crystal	system	method	remark	energy required to remove 2 F as free atoms, with the charge staying at 0 [eV]	−ΔE for the capture of 2 free F atoms, E_F at the CBM of a-InGaZnO₄ [eV]
single oxygen vacancy with 2 extra F near the amorphous SiO₂/amorphous InGaZnO₄ heterointerface (model 2)	within non-crystalline InGaZnO₄, 6.6 Å from interface no. 1	r2SCAN meta-GGA	one site in one model; not checked against measurements	10.39	10.39